Ta2NbMoC3 [R3m]; HSE; volume 11.9 Å³ per atom